First-principles data

formula; space group; case; theory; result
tetragonal Mg₅PdCu₄ (110); P4/mmm; film thickness 6.6 Å; r2SCAN meta-GGA; DOS within ~0.2 eV of EF 0.367 states/eV per atom
tetragonal Mg₂HfZn₃ (110); P4/mmm; film thickness 8.9 Å; r2SCAN meta-GGA; DOS within ~0.2 eV of EF 0.454 states/eV per atom
V5W4Ru; P4/mmm; -; HSE12s+SOC; DOS within ~0.2 eV of EF 0.485 states/eV per atom
tetragonal Pt₈Ni; I4/mmm; -; DFT (PBEsol); "DOS within ~0.2 eV of EF 1.599 states/eV per atom; spin polarisation near the Fermi level -27.89 %; Voigt–Reuss–Hill shear modulus 83.03 GPa; Young's modulus (Voigt–Reuss–Hill average) 226.7 GPa; second-order elastic constant C11 401.0 GPa; second-order elastic constant C12 198.6 GPa"
MgNiP; P4/nmm; (100) surface, 11.3 Å film; r2SCAN meta-GGA; DOS within ~0.2 eV of EF 0.576 states/eV per atom
hexagonal Y₃PtPd₂Sn₃ (101̄0); P6̄2m; film thickness 12.9 Å; r2SCAN+SOC; DOS within ~0.2 eV of EF 0.520 states/eV per atom
monoclinic Au₃GaSn; P2₁/m; -; AM05; DOS within ~0.2 eV of EF 0.347 states/eV per atom
half-Heusler TmPtSb (110); -; film thickness 4.6 Å; DFT (PBEsol); "DOS within ~0.2 eV of EF 3.425 states/eV per atom; spin polarisation near the Fermi level -81.18 %; highest spin moment of any atom 1.345 μB"